We ran r2SCAN meta-GGA on BeTi₃P₂ in Pnma and found that its G is 115 GPa and its Young's modulus is 280 GPa.

We ran r2SCAN+rVV10 on In₇CoAs₈S₃₂ in I4̄ and found that its G is 12 GPa and its Young's modulus is 32 GPa.